First-principles data

Sr$_5$CaO$_6$ [C2/m] by DFT-PBEsol -> bulk modulus B$_0$ 96 GPa
WRuAl2 [P4/mmm] by PET-OMat-S (machine-learned potential) -> bulk modulus B$_0$ 184 GPa